Calculated properties

barium strontium gold oxide BaSr4Au2O8 (I4/mmm) by r2SCAN meta-GGA → average electron effective mass 0.56 m_0
thallium protactinium selenide Tl8PaSe6 (R-3) by r2SCAN+rVV10 → average electron effective mass 0.41 m_0
NaLa2SbO6 (R-3) by r2SCAN meta-GGA → average electron effective mass 0.97 m_0
Rb2RuBrCl5 (I4mm) by r2SCAN+rVV10 → average electron effective mass 14.00 m_0
strontium nickel neptunium sulfide SrNiNpS3 (Cmcm) by r2SCAN meta-GGA → average electron effective mass 0.69 m_0
cesium terbium thulium selenide Cs3TbTm2Se6 (C2/m) by r2SCAN+rVV10 → average electron effective mass 0.45 m_0
C9H10N4S2 (P-1) by r2SCAN+rVV10 → average electron effective mass 3.50 m_0
calcium magnesium sulfide CaMgS2 (P4/mmm) by r2SCAN meta-GGA → average electron effective mass 0.37 m_0
RbYSiO4 (P2_1/m) by r2SCAN meta-GGA → average electron effective mass 0.53 m_0
Cs2SeI2Br4 (I4/mmm) by r2SCAN+rVV10 → average electron effective mass 0.09 m_0
Na2CeScSe4 (P2/m) by r2SCAN+rVV10 → average electron effective mass 0.80 m_0
thallium silver rhodium fluoride TlAg2RhF6 (R-3) by r2SCAN meta-GGA → average electron effective mass 0.85 m_0
sodium gallium aluminum oxide Na2GaAlO4 (I-4) by r2SCAN meta-GGA → average electron effective mass 0.41 m_0
TlInGeCl6 (P312) by r2SCAN+rVV10 → average electron effective mass 1.20 m_0
Ag3MoCl7 (Cm) by r2SCAN+U+rVV10 → average electron effective mass 1.60 m_0
Cs2Li2NpS4 (C2/m) by r2SCAN+rVV10 → average electron effective mass 8.30 m_0
CaZrGeO5 (C2/c) by r2SCAN meta-GGA → average electron effective mass 0.57 m_0
MgAl2O4 (P3m1) by r2SCAN meta-GGA → average electron effective mass 0.42 m_0
barium hafnium oxide BaHf15O31 (P1) by r2SCAN meta-GGA → average electron effective mass 24.00 m_0
Cm6ReO12 (R-3) by r2SCAN meta-GGA → average electron effective mass 28.00 m_0
Mn2GeSe4 (I-42m) by r2SCAN+rVV10 → average electron effective mass 0.95 m_0
MnIn(BF4)F2 (C2) by r2SCAN+U → average electron effective mass 0.79 m_0
zinc titanium oxide Zn2Ti3O8 (C2/m) by r2SCAN meta-GGA → average electron effective mass 1.70 m_0
GdHS (P6_3/mmc) by r2SCAN meta-GGA → average electron effective mass 0.56 m_0